DFT results

formula & space group & system & functional & remark & result & measured \\
\hline
GeSiC2 & P-6m2 & - & DD-RSH-CAM & - & calculated minimum direct energy gap 2.473 eV & - \\
Ag$_3$Ga & Pm$\bar{3}$m & -1.6% (111) biaxial strain & DFT-LDA & - & DOS near E$_F$ (about ±0.2 eV) 0.296 states/eV per atom; mean magnitude of the group velocity on the Fermi surface 11.62 10⁵ m/s; strain-induced change in total energy 5.410 meV/atom; mean in-plane stress (negative in compression) -3.383 GPa & - \\
La$_2$ScSn$_2$ & Immm & - & DFT (PBEsol) & - & DOS near E$_F$ (about ±0.2 eV) 1.005 states/eV per atom; isotropic shear modulus μ (Hill approximation) 36.75 GPa; modulus of elasticity (Hill average) 92.03 GPa; Drude ħω_p (rms average over x, y and z) 2.243 eV; directionally averaged resistivity–mean free path product 27.05 10⁻¹⁶ Ω m²; ν$_H$ 0.252 & - \\
CdZnS2 & I-42d & - & N12-SX & - & calculated band gap 2.7 eV & - \\
Mg$_2$AuGaS$_4$ & I$\bar{4}$2m & - & PET-MAD-S 1.6 (machine-learned potential) & - & average volume per atom 22 A^3/atom & - \\
Hg4Se3Te & P3m1 & - & DFT (PBEsol) & - & average volume per atom 30 A^3/atom & - \\
HgSnBiSb & I212121 & - & DFT (PBEsol) & without LO-TO splitting & highest-frequency Γ mode without LO–TO splitting 165 cm-1 & - \\
Rh2NiInB & P4/mmm, tetragonal & - & OFR2 & - & heat of formation -0.4 eV/atom & - \\
LaTeCl & Pnma & - & DD-r2SCANH & - & calculated band gap 1.9 eV & - \\
ZrIn$_2$Zn & I4/mmm & - & DFT (PBEsol) & - & average volume per atom 20 A^3/atom & - \\
Ga$_4$Al$_2$PSb$_5$ & P3m1 & - & PET-OMat-S (machine-learned potential) & - & second-order elastic constant C$_{44}$ 24.44 GPa; ν$_H$ 0.253; hardness (Vickers, empirical estimate) 4.357 GPa; polycrystalline longitudinal elastic wave velocity v$_l$ 4.292 km/s; shear sound speed (polycrystalline) 2.467 km/s; elastic-constant Debye temperature T$_D$ 267.4 K & - \\
Pt$_2$S$_3$Te & P3m1 & - & BEEF-vdW & doubtful: it relaxed to a cell whose proportions differ from the given one's by over 8% & second-order elastic constant C$_{33}$ 3.70 GPa; second-order elastic constant C$_{44}$ 4.49 GPa; ν$_H$ 0.215 & - \\
LaRu$_2$Ge$_2$ & I4/mmm & using the LaCo$_2$Ge$_2$ cell parameters & DFT (PBEsol) & without LO-TO splitting & highest-frequency Γ mode without LO–TO splitting 313 cm-1 & - \\
Zn3SSeTe & Imm2, orthorhombic & - & DFT (PBEsol) & - & bulk modulus B 63 GPa & - \\
MgB$_2$GeN$_4$ & I$\bar{4}$2m & uniaxial [100] strain of -1.2% & evGW0@r2SCAN & - & calculated minimum direct energy gap 4.695 eV & - \\
Se2S & C2 & +1.2% biaxial strain in the (010) plane & r2SCAN+D3(BJ) & - & lattice parameter c 4.865 Å; D$_{calc}$ 3.971 g/cc; avg. NN distance r$_{NN}$ 2.231 Å; minimum first-shell distance around Se 2.231 Å; longest Se bond length in the first coordination shell 2.388 Å; relative change in the (010) interplanar spacing -1.510 % & - \\
MgHfF6 & Fm-3m & - & DFT (PBEsol) & doubtful: two programs disagree under PBEsol & heat of formation -3.7 eV/atom & - \\
Rb$_3$K$_3$Hg$_3$TeSe$_2$ & Imm2 & - & DD-RSH-CAM & - & calculated band gap 2.8 eV & - \\
GeSbSe$_3$ & R$\bar{3}$ & uniaxial [1$\bar{1}$00] strain of +1% & LAK & - & calculated minimum direct energy gap 0.520 eV & - \\
Cu$_3$N & P6$_3$22 & - & DFT (PBEsol) & - & D$_{calc}$ 7.996 g/cc; avg. NN distance r$_{NN}$ 1.960 Å; lattice constant a 4.729 Å; lattice parameter c 4.389 Å; avg. NN distance at the Cu site (2 neighbors) 1.960 Å & Cu3N (Pm-3m): density = 5.84 g/cm³ (298 K) \\
GaAsS4 & I-4 & at 3 GPa & AM05 & - & average volume per atom 21 A^3/atom & - \\
BaAuSi & P$\bar{6}$m2 & - & rev-vdW-DF2 & - & average volume per atom 27 A^3/atom & - \\
Sc$_3$GaN$_4$ & I4/mmm & - & HSE06 hybrid DFT & - & calculated minimum direct energy gap 1.630 eV & - \\
Be$_2$PN$_3$ & Cmc2$_1$ & - & vdW-DF3-opt2 & - & heat of formation -1.2 eV/atom & - \\